Formula, Space group, Functional, 450 nm reflectance [%], 550 nm reflectance [%], 633 nm reflectance [%], 650 nm reflectance [%]
As2NiSr, Cmcm, r2SCAN meta-GGA, 38, 44, 50, 51
AgNZr3, Pm-3m, r2SCAN meta-GGA, 51, 50, 50, 51
Hf4AlSi4, C2/m, r2SCAN meta-GGA, 47, 49, 52, 53
MoSi3V12, Pmmm, r2SCAN meta-GGA, 59, 59, 63, 63
Pr5Ge3C, P63/mcm, r2SCAN meta-GGA, 40, 44, 43, 44
HfPdSb, Pnma, r2SCAN meta-GGA, 44, 47, 48, 49
GaInMg2, Fm-3m, r2SCAN meta-GGA, 81, 50, 94, 95
CaPt4Zn8, I4/mmm, r2SCAN meta-GGA, 50, 66, 73, 74
IrMg4Pd3, P4/mmm, r2SCAN meta-GGA, 60, 63, 67, 67
CuMnPt2, P4/mmm, r2SCAN meta-GGA, 60, 56, 56, 56
Nb2V3Ni, P63/mmc, r2SCAN meta-GGA, 57, 61, 60, 59
LaPdRhY, Amm2, r2SCAN meta-GGA, 49, 53, 54, 54
AsPY2, P4/mmm, r2SCAN meta-GGA, 35, 35, 37, 37
Cu2Mg4Y, P42/mnm, r2SCAN meta-GGA, 64, 67, 73, 74
Cu3Hf2Pd, P4mm, r2SCAN meta-GGA, 47, 48, 47, 46
VZnZr2, P4/mmm, r2SCAN meta-GGA, 49, 49, 51, 52
La2Ni3Zn2, C2/m, r2SCAN meta-GGA, 57, 55, 57, 57
Pd6Cu2Si, P42/mnm, r2SCAN meta-GGA, 55, 61, 63, 63
PdAuIn2, P-3m1, r2SCAN meta-GGA, 57, 67, 70, 71
BHf4N3, Pm-3m, r2SCAN meta-GGA, 35, 47, 51, 50
InN2Sc4Si, P-6m2, r2SCAN meta-GGA, 45, 52, 53, 54
Al2MgPdSc4, R-3m, r2SCAN meta-GGA, 50, 53, 55, 55
Al2InLa3, P-3m1, r2SCAN meta-GGA, 66, 59, 57, 59
Ca3Zn3Al8, Immm, r2SCAN meta-GGA, 67, 64, 62, 61